Calculated properties

With PET-OMat-S (machine-learned potential), we obtain for Au2CdGeTe4 (I-42m) (remark: without LO-TO splitting) a maximum zone-center phonon frequency (no LO-TO splitting) of 194 cm-1.
Calculations on 4H-SnS2 ([11-20] axis strained uniaxially by -1%) with r2SCAN+D3(BJ) yield an atomic volume of 22.9 Å³/atom.